Compound & Space group & Theory & Theoretical E$_g$ [eV] \\
\hline
InGa$_2$N$_3$ & Cc, monoclinic & HSE06 & 1.90 \\